LiNbFeSn (space group F-43m), (110) surface, 4.3 Å film by DFT-PBEsol -> max. atomic spin moment ms 1.442 μ_B
TiSi₃C₄ (space group P3m1), P-for-C substitution (site 4 of 8), 12.5% P substitution by rSCAN (remark: doubtful) -> total spin moment ms of the cell 0.014 μ_B, max. atomic spin moment ms 0.106 μ_B
NbMoAs4 (space group P2/m) by DFT-PBEsol -> heat of formation -0.45 eV per atom
titanium copper silicide Ti₄CuSi₄ (space group C2/m) by SG4 -> average DOS within approximately ±0.2 eV of the Fermi level 0.504 states/eV per atom